ordered W$_{0.5}$Mo$_{0.5}$O$_3$ (P6/mmm), temperature: 600 by PET-MAD, anharmonic (SCPH), on a structure that the potential relaxed and DFT didn't => lattice anharmonicity σ at 600 K (SCPH with a machine-learned force field, zero-point effects omitted) 1.03